crystal	space group	system	theory	remark	result	measured
MgK2H4 (001)	I4/mmm, tetragonal	6.7 Å film	PBEsol+D3	doubtful: it includes the strain energy of another functional's geometry	surface formation energy 0.24 J m⁻²	-
CaP2N4	Cc	neutral N vacancy (site 2 of 4), 28-atom cell	DD-RSH-CAM	-	calculated gap between the highest occupied and lowest unoccupied levels 2.399 eV; total spin moment ms of the cell 1 μB; maximum atom-resolved spin moment 0.117 μB	-
SrI2	Pbca	(010) surface, 7.6 Å film	r2SCAN	-	ionization potential 6.72 eV	-
HgCu2SiSe2Te2	Fmm2, orthorhombic	Sb(Hg), 1 in 4	MS-PBEl	doubtful: it includes the strain energy of another functional's geometry	substitution energy E_sub 1.15 eV	-
SnLa2O	-	(001) surface slab, about 9 Å thick (on the ordered crystal's own axes), with Lu for the outermost La	r2SCAN	doubtful	work function Φ 3.95 eV	-
Sn2AlMgSr	I-4m2, tetragonal	N(i)^{×}, 45-atom cell, from the pure elements	r2SCAN	-	defect formation enthalpy ΔHf -0.26 eV	-
SnMo6Se8 Chevrel phase	-	V(Se)^{×} (3-fold site), 30-atom cell, from the pure elements	PBEsol	-	defect formation enthalpy ΔHf 2.73 eV	-
Ag3Cu3Sn2	P4mm	Al substituting for Sn (next to 4 Ag and 8 Cu), 1 in 8	PBEsol	-	substitution energy E_sub -0.52 eV	-
α-tungstic oxide	P4/nmm, tetragonal	Hf(W), 12.5% Hf	r2SCAN	doubtful: the cells may be in different spin or electronic states, so their differences needn't come from the stated change	calculated max. energy gap near EF 1.574 eV	undoped WO3 (monoclinic, P21/c): band gap = 2.8 eV
WTa2TiN4	P3m1, trigonal	Nb(Ta) (site 1 of 2), 1 in 8	HSE06	-	mean density of states in a window of roughly ±0.4 eV centred on EF 0.174 states/eV per atom	-
Ga3Pt4ScLa2	P-4m2, tetragonal	V(Pt)^{×} (site 3 of 3), 30-atom cell, from the pure elements	HSE06	doubtful: it includes the strain energy of another functional's geometry	defect formation enthalpy ΔHf 3.04 eV	-
6R-tantalum(IV) selenide	-	Sb(Se) (site 2 of 4), 1 in 16	r2SCAN+rVV10	-	mean density of states in a window of roughly ±0.4 eV centred on EF 0.539 states/eV per atom	-